First-principles data

When *HCOOH → *COOH + *H on Ru(0001) predosed with oxygen to 9.8 atoms nm⁻² (1.02 nm² surface supercell) is calculated with harmonic transition-state theory on optB88-vdW//rev-vdW-DF2 (remark: the same calculation in rev-vdW-DF2 missed its lab check on clean surfaces' barriers; the barrier may be too high, as the path starts above the reactants' lowest state), the log10 of the forward rate constant in s⁻¹ (200 °C) is 0.8, the log10 of the forward rate constant in s⁻¹ (300 °C) is 2.8, the log10 of the forward rate constant in s⁻¹ (400 °C) is 4.2 and the log10 of the backward rate constant in s⁻¹ (300 °C, per site at unit coverages) is 5.0.

When the reaction Al(acac)(CH3)* → Al(acac)* + CH3* on Al/Cu-terminated θ-CuAl2(101) (acac: acetylacetonate) is calculated with harmonic transition-state theory on r2SCAN+rVV10//rev-vdW-DF2 (remark: the same calculation in rev-vdW-DF2 missed its lab check on barriers), the log10 of the forward rate constant in s⁻¹ (200 °C) is 4.1, the log10 of the forward rate constant in s⁻¹ (300 °C) is 5.6, the log10 of the forward rate constant in s⁻¹ (400 °C) is 6.7 and the log10 of the backward rate constant in s⁻¹ (300 °C, per site at unit coverages) is 9.9.

When the reaction Ru(acac)2(CO)2* → Ru(acac)(CO)2* + acac* on Al-terminated RuAl(100) precovered with 4.3 C2H5 per nm² (1.61 nm² cell, acac: acetylacetonate) is calculated with harmonic transition-state theory on r2SCAN+rVV10//rev-vdW-DF2 (remark: the same calculation in rev-vdW-DF2 missed its lab check on clean surfaces' barriers; only an estimate, as no saddle converged; may be too fast, as any rise to the separated fragments isn't counted), the log10 of the forward rate constant in s⁻¹ (200 °C) is 7.6, the log10 of the forward rate constant in s⁻¹ (300 °C) is 9.0 and the log10 of the forward rate constant in s⁻¹ (400 °C) is 10.0.

We ran harmonic transition-state theory on r2SCAN+rVV10//rev-vdW-DF2 on the reaction Hf(N(CH3)2)2(Cp)* → Hf(N(CH3)2)(Cp)* + N(CH3)2* on Si-terminated HfSi(210) (axes b < c < a) (remark: the same calculation in rev-vdW-DF2 missed its lab check on barriers) and found that its log10 of the forward rate constant in s⁻¹ (200 °C) is 0.9, its log10 of the forward rate constant in s⁻¹ (300 °C) is 3.2, its log10 of the forward rate constant in s⁻¹ (400 °C) is 4.7 and its log10 of the backward rate constant in s⁻¹ (300 °C, per site at unit coverages) is 5.4.

When the reaction Sc(Me-amd)Cp2* → Sc(Me-amd)(Cp)* + (Cp)* on Al/Sc-terminated Al3Sc(111) precovered with 2.0 (Cp) per nm² (2.03 nm² cell, Me-amd: N,N'-dimethylacetamidinate) is calculated with harmonic transition-state theory on r2SCAN+rVV10//rev-vdW-DF2 (remark: the same calculation in rev-vdW-DF2 missed its lab check on clean surfaces' barriers; the path may rise further; only an estimate, as no saddle converged; may be too fast, as any rise to the separated fragments isn't counted), the log10 of the forward rate constant in s⁻¹ (200 °C) is 3.8, the log10 of the forward rate constant in s⁻¹ (300 °C) is 5.2 and the log10 of the forward rate constant in s⁻¹ (400 °C) is 6.2.

When HCHO* dissociation to CH2* + O* on the CoSi2(110) surface exposing both Co and Si is calculated with harmonic transition-state theory on r2SCAN+rVV10//rev-vdW-DF2 (remark: the same calculation in rev-vdW-DF2 missed its lab check on barriers), the log10 of the forward rate constant in s⁻¹ (200 °C) is 7.3, the log10 of the forward rate constant in s⁻¹ (300 °C) is 8.3, the log10 of the forward rate constant in s⁻¹ (400 °C) is 9.0, the log10 of the backward rate constant in s⁻¹ (300 °C, per site at unit coverages) is -4.8 and the log10 of the reaction probability per collision from the gas (300 °C) is 0.0.

When the reaction Zr(N(CH3)2)3* → Zr(N(CH3)2)2* + N(CH3)2* on Al-terminated D023-ZrAl3(110) is calculated with harmonic transition-state theory on optB88-vdW//rev-vdW-DF2 (remark: the same calculation in rev-vdW-DF2 missed its lab check on barriers), the log10 of the forward rate constant in s⁻¹ (200 °C) is 2.9, the log10 of the forward rate constant in s⁻¹ (300 °C) is 4.6, the log10 of the forward rate constant in s⁻¹ (400 °C) is 5.8 and the log10 of the backward rate constant in s⁻¹ (300 °C, per site at unit coverages) is 0.5.

We ran harmonic transition-state theory on optB88-vdW//rev-vdW-DF2 on the reaction SiH3N(CH3)2* → N(CH3)2* + SiH3* on Ni-terminated δ-Ni2Si(100) (axes b < a < c) precovered with 5.7 CO per nm² (1.05 nm² surface supercell) (remark: the same calculation in rev-vdW-DF2 missed its lab check on clean surfaces' barriers; the layer rearranges into a higher form than its reference, and a lower one may exist; an adsorbed state may be short-lived; it may split as it lands; only an estimate, as no saddle converged; may be too fast, as any rise to the separated fragments isn't counted) and found that its log10 of the forward rate constant in s⁻¹ (200 °C) is 2.5, its log10 of the forward rate constant in s⁻¹ (300 °C) is 4.2 and its log10 of the forward rate constant in s⁻¹ (400 °C) is 5.3.